Calculated properties

r2SCAN meta-GGA gives a Si dangling bond (backed by three C) with the Si replaced by N, near the interface of Al2O3 on 4H-SiC(0001) (depth 0.9 Å in the 4H-SiC, Al2O3 on Si-face (0001), interface 1) (remark: one site in one model; not checked against measurements) a passivation reaction energy (negative if exothermic) exchanging atoms with N2 molecules and Si (Fermi level at mid-gap of 4H-SiC) of 2.95 eV.